{"compound": "NpCl3", "space_group": "P6_3/m", "method": "LDA+U", "net spin moment [Bohr magnetons per atom]": 1.0}
{"compound": "SnHfMg2O6", "space_group": "R3", "system": "neutral Hf-on-Sn antisite defect, 40-atom supercell, referenced to the pure elements", "method": "rev-vdW-DF2", "remark": "doubtful: it includes the strain energy of another functional's geometry", "formation energy [eV]": -5.6}
{"compound": "Ni3IrSc2", "space_group": "R-3m", "system": "neutral Ni-site vacancy, 24-atom supercell, referenced to the pure elements", "method": "DFT-PBEsol", "formation energy [eV]": 2.1}
{"compound": "CoAlCl6", "system": "Rh substituting for Co in a sheet, 1 in 4", "method": "DFT-PBEsol", "calculated largest energy gap near the Fermi level [eV]": 1.411, "calculated electronic gap between occupied and empty levels [eV]": 1.411}